Simulation summary

| Compound | Symmetry | Case | Functional | Result |
|---|---|---|---|---|
| S2SeTeZn4 | P3m1 | - | GLLB-SC | mean electron effective mass 0.16 m_e |
| Rb2CaSe2O8 | R-3m | - | DSH | computed band gap 8.6 eV |
| InGa5B2P8 | R3m | - | DFT (r2SCAN) | lattice constant a 3.741 Å; lattice constant c 74.17 Å; density 4.062 g/cm³; mean distance to the nearest neighbour 2.226 Å; shortest distance from B to its first shell of neighbours 1.955 Å; longest distance from B to its first shell of neighbours 1.957 Å |
| C6H8N2O2 | P21/c | at 2 GPa | r2SCAN+D3(BJ)-ATM | computed band gap 2.3 eV |